First-principles data

Within HSE06, Ta3NbAu6 (space group #38) is found to have a density of states within about 0.4 eV of the Fermi energy of 0.519 states/eV per atom and a mixing enthalpy with respect to I4/mmm Nb2Au3 and I4/mmm Ta2Au3 of -2.840 meV/atom.

Within r2SCAN+SOC, Lu10CuAu (space group #139) (uniaxially strained by +2.4% along [001]) is found to have a density of states within about 0.4 eV of the Fermi energy of 1.181 states/eV per atom, a strain energy of 3.345 meV/atom and a σ_uniaxial (tensile > 0) of 1.566 GPa.

Within LDA, TiMo3Si2C6 (space group #156) is found to have a density of states within about 0.4 eV of the Fermi energy of 0.446 states/eV per atom.

ZrGeSb (space group #129) was studied in r2SCAN+SOC, where its density of states within about 0.4 eV of the Fermi energy equals 0.331 states/eV per atom.

SrPtGaSn2 (space group #42) was studied in AM05, where its density of states within about 0.4 eV of the Fermi energy equals 0.338 states/eV per atom.

Pt2S2SeTe (space group #6) was studied in r2SCAN+rVV10, where its density of states within about 0.4 eV of the Fermi energy equals 0.219 states/eV per atom.

Within vdW-DF, AlB2-type MnB2 (space group P6/mmm) is found to have a density of states within about 0.4 eV of the Fermi energy of 0.251 states/eV per atom and a largest on-site spin moment of 2.507 μB. When MnB2 (P6/mmm) is measured, the ordered moment is 2.6 μB (for Mn, 77 K).

Within PBEsol, Pd2Ni4AgAuSn4 (space group #71) is found to have a density of states within about 0.4 eV of the Fermi energy of 0.548 states/eV per atom, a Hill-averaged shear modulus GH of 44.19 GPa, a modulus of elasticity (Hill average) of 118.9 GPa, a Γ-point frequency of the computational cell's topmost phonon branch of 247.9 cm⁻¹, a mixing enthalpy with respect to Cmmm PdNi2AgSn2 and Cmmm PdNi2AuSn2 of -0.001 meV/atom and a Poisson's ratio (Voigt–Reuss–Hill average) of 0.345.

Pb5Se7 (space group #12) was studied in LDA, where its density of states within about 0.4 eV of the Fermi energy equals 0.488 states/eV per atom.

Within r2SCAN, CrRh2Pt (space group #12) is found to have a density of states within about 0.4 eV of the Fermi energy of 1.069 states/eV per atom, a spin polarization near the Fermi level of 33.20 % and a largest on-site spin moment of 2.834 μB.

TaNbN2 (space group P-6) was studied in r2SCAN+SOC, where its density of states within about 0.4 eV of the Fermi energy equals 0.147 states/eV per atom.

Within PBEsol, SrPdZnGa (space group Cm) (remark: doubtful: it relaxed to a cell whose proportions differ from the given one's by over 8%) is found to have a density of states within about 0.4 eV of the Fermi energy of 0.464 states/eV per atom.